Simulation summary

compound  case  method  remark  smallest of the three pseudocubic lattice parameters [Å]  length of the middle pseudocubic axis [Å]  longest pseudocubic lattice constant [Å]
HfO2:Y,Ti (P21/c monoclinic), Y on 6.25% and Ti on 3.12% of cation sites, compensating vacancies on 1.56% of O sites  cell and ions relaxed to zero stress, single Hf29Y2TiO63 SQS cell  DFT-HSE06  not checked against measurements  5.152  5.182  5.306